Computed values

With r2SCAN meta-GGA, we obtain for an O atom (bonded to 3 In; 3.43 Å from the defect) at an O vacancy holding one H (charge -1; as H on metal; the missing O was bonded to 3 In and 1 Zn; nearest metals Zn at 1.6 Å, In at 2.0 Å, In at 2.3 Å, In at 2.5 Å and Ga at 3.6 Å) in amorphous InGaZnO4 (remark: such values missed their lab check; a learned potential made the glass; metals trap two of the electrons, and in HSE06 such forms are almost never as stable as charge +1) a C_Q(¹⁷O) of 4.84 MHz and an asymmetry η_Q of the quadrupole coupling tensor of 0.53. Calculations on the S_O–Al_Si center in α-quartz silica (charge +1, atom: Al with 4 O at 1.68 to 1.96 Å, part of the defect) with r2SCAN meta-GGA yield a net Bader charge on Al in the ground state of 2.49 e. Calculations on the reaction O-H* + HfCp(NMe2)3 → O-Hf(NMe2)3* + CpH (HfCp(NMe2)3 = (cyclopentadienyl)tris(dimethylamido)hafnium) on a-HfO2 with a surface OH coverage of 6.7 per nm² (slab cell with a surface area of 1.19 nm²) with r2SCAN+rVV10 (remark: this method missed its lab check on barriers; a higher saddle may lie on the way; crowded by its periodic images; one patch of a glass that a learned potential made; other bonds change too) yield an E_TS − E(separated reactants) of -0.60 eV.